## bare monoclinic HfO2(001), surface Hf atom (bonded to 5 O, and to F of the adsorbate; 0.9 Å below the adsorbate-free surface's top heavy atom; one of 2 alike) beside reacted XeF2 (split into Xe (on Hf) and 2 × F (on Hf)), coverage 0.95 per nm²
HSE06 ΔSCF on r2SCAN+rVV10 geometries results
remark: its lab check passed, but had no case like this; the surface is metastable, as it has a lower form; other products may be lower; less sure for a transition metal in a compound
XPS chemical shift of Hf 4f7/2 from the substrate component: -0.17 eV